* gas-phase dissociative electron attachment e⁻ + SiMe2(OiPr) → SiMe(OiPr) + CH3⁻: B2GP-PLYP-D3(BJ)//ωB97X-D3(BJ) (remark: not checked against measurements) E_th (thermochemical, 0 K) 2.22 eV
* gas-phase dissociative ionization e⁻ + ZnMe(CF3) → ZnMe + CF3⁺ + 2 e⁻: CCSD(T)//ωB97X-D3(BJ) (remark: not checked against measurements) E_th (thermochemical, 0 K) 12.40 eV
* gas-phase dissociative electron attachment e⁻ + Rh(CO)(CNMe) → Rh(CNMe)⁻ + CO, CNMe: methyl isocyanide: B2GP-PLYP-D3(BJ)//ωB97X-D3(BJ) (remark: not checked against measurements) E_th (thermochemical, 0 K) 0.77 eV
* electron-induced dipolar dissociation of gaseous MnOCl2 into Cl⁻ and rearranged MnOCl⁺: ωB97M-V//ωB97X-D3(BJ) (remark: not checked against measurements; unsure, as CCSD(T) disagrees; a ground state's spin is unsure) E_th (thermochemical, 0 K) 9.00 eV
* the gas-phase dissociative electron attachment e⁻ + SbH2(OEt) → SbH(OEt)⁻ + H: PBE0-D3(BJ)//ωB97X-D3(BJ) (remark: not checked against measurements) E_th (thermochemical, 0 K) 1.45 eV
* the gas-phase dissociative ionization e⁻ + Fe(CO)(NO)2 → Fe(NO)2⁺ + CO + 2 e⁻: r²SCAN-D4//ωB97X-D3(BJ) (remark: not checked against measurements) E_th (thermochemical, 0 K) 9.23 eV
* dissociative electron attachment to gas-phase Ni(allyl) yielding allyl⁻ and Ni: ωB97M-V//ωB97X-D3(BJ) (remark: not checked against measurements) E_th (thermochemical, 0 K) 1.52 eV
* the gas-phase dissociative electron attachment e⁻ + GeMe3(Me-amd) → GeMe2(Me-amd) + CH3⁻, Me-amd: N,N'-dimethylacetamidinato: PBE0-D3(BJ)//ωB97X-D3(BJ) (remark: not checked against measurements) E_th (thermochemical, 0 K) 3.37 eV
* gas-phase dissociative electron attachment e⁻ + Ir(acac)(CO)2 → Ir(CO)2 + acac⁻, acac: acetylacetonato: PBE0-D3(BJ)//ωB97X-D3(BJ) (remark: not checked against measurements) E_th (thermochemical, 0 K) 1.83 eV
* gas-phase dipolar dissociation e⁻ + Si(SiH3)Cl2 → SiCl2⁻ + SiH3⁺ + e⁻: CCSD(T)//ωB97X-D3(BJ) (remark: not checked against measurements) E_th (thermochemical, 0 K) 8.43 eV
* the gas-phase dissociative ionization e⁻ + Mo(cod)(CO)3 → Mo(CO)3⁺ + cod + 2 e⁻, cod: 1,5-cyclooctadiene: PBE0-D3(BJ)//ωB97X-D3(BJ) (remark: not checked against measurements) E_th (thermochemical, 0 K) 10.43 eV
* e + AlH2Br → Br + AlH2+ + 2e (dissociative ionization, gas phase): r²SCAN-D4//ωB97X-D3(BJ) (remark: not checked against measurements) E_th (thermochemical, 0 K) 11.67 eV
* gas-phase dissociative ionization e⁻ + Zr(vinyl)4 → Zr(vinyl)3 + C2H3⁺ + 2 e⁻: r²SCAN-D4//ωB97X-D3(BJ) (remark: not checked against measurements) E_th (thermochemical, 0 K) 11.76 eV
* the gas-phase dissociative electron attachment e⁻ + RuCpH(CO)2 → RuH(CO)2⁻ + Cp: ωB97M-V//ωB97X-D3(BJ) (remark: not checked against measurements) E_th (thermochemical, 0 K) 2.99 eV
* the gas-phase dissociative ionization e⁻ + IrBr2 → IrBr⁺ + Br + 2 e⁻: CCSD(T)//ωB97X-D3(BJ) (remark: not checked against measurements) E_th (thermochemical, 0 K) 12.22 eV
* e + SnF2 → F + SnF+ + 2e (dissociative ionization, gas phase): B2GP-PLYP-D3(BJ)//ωB97X-D3(BJ) (remark: not checked against measurements) E_th (thermochemical, 0 K) 12.42 eV
* gas-phase dissociative ionization e⁻ + B(NMe3) → B + NMe3⁺ + 2 e⁻: ωB97M-V//ωB97X-D3(BJ) (remark: not checked against measurements) E_th (thermochemical, 0 K) 8.63 eV
* the gas-phase dissociative ionization e⁻ + ReO3(OMe) → ReO2(OMe)⁺ + O + 2 e⁻: B2GP-PLYP-D3(BJ)//ωB97X-D3(BJ) (remark: not checked against measurements) E_th (thermochemical, 0 K) 14.96 eV
* the gas-phase dissociative electron attachment e⁻ + RhH(PF3)4 → Rh(PF3)4 + H⁻: ωB97M-V//ωB97X-D3(BJ) (remark: not checked against measurements) E_th (thermochemical, 0 K) 2.48 eV
* gas-phase reaction e + BH2(SiH3) → BH(SiH3) + H⁺ + 2e: r²SCAN-D4//ωB97X-D3(BJ) (remark: not checked against measurements) E_th (thermochemical, 0 K) 17.71 eV
* gas-phase ion-pair formation e⁻ + NiMe2 → NiMe⁺ + CH3⁻ + e⁻: ωB97M-V//ωB97X-D3(BJ) (remark: not checked against measurements; a ground state's spin is unsure) E_th (thermochemical, 0 K) 9.85 eV
* the gas-phase dissociative ionization e⁻ + CFClI → CFCl + I⁺ + 2 e⁻: ωB97M-V//ωB97X-D3(BJ) (remark: not checked against measurements) E_th (thermochemical, 0 K) 11.42 eV
* the gas-phase dissociative electron attachment e⁻ + IO2 → IO + O⁻: CCSD(T)//ωB97X-D3(BJ) (remark: not checked against measurements) E_th (thermochemical, 0 K) 1.13 eV
* gas-phase dissociative ionization e⁻ + Te(iPr) → Te⁺ + iPr + 2 e⁻: CCSD(T)//ωB97X-D3(BJ) (remark: not checked against measurements; a structure keeps a stray imaginary mode) E_th (thermochemical, 0 K) 10.91 eV